[harmonic transition-state theory on RPBE//rev-vdW-DF2] reaction Ni(CO)4* → Ni(CO)3* + CO* on Al/Ni-terminated NiAl(110) precovered with 2.1 CH3CH(CH2)CH3 per nm², 0.94 nm² surface supercell (remark: an adsorbed state may be short-lived; no saddle, as the path falls straight to the products; may be too fast, as any rise to the separated fragments isn't counted; the reactant is unbound in this method, so this means little): log10(kf/s⁻¹) at 200 °C = 13.0, log10(kf/s⁻¹) at 300 °C = 13.1, log10(kf/s⁻¹) at 400 °C = 13.1
[PBE0-D3(BJ)/SMD//B3LYP-D4] Hf-N cleavage by aqueous HF2⁻ etchant on surface-oxidized Hf nitride (surface cluster model HfF3-NH2), 3 additional explicit water molecules, 1 M etchant, pathway in which the metal first binds the incoming group (remark: this method missed its lab check; includes the metal's uptake of water; the metal may hold too few waters): product-complex free energy at 25 °C, referenced to the free reactants = -212.8 kJ mol⁻¹